In2O3 (Ia-3) with P on 6.25% of the In sites (1.9×10²¹ cm⁻³), periodic array of neutral dopants, site beside 6 O, at the undoped r2SCAN lattice, site symmetry 2, no spin-orbit coupling
functional: TASK on r2SCAN geometries
remark: not checked against measurements; the host is distorted throughout the cell; the valence band edge is ill-defined
shift on doping of the fourth-lowest level into which the valence band edge splits: -0.179 eV
spectral weight of the fourth-lowest level into which the valence band edge splits: 9 %
shift on doping of the fifth-lowest level into which the valence band edge splits: -0.036 eV
spectral weight of the fifth-lowest level into which the valence band edge splits: 15 %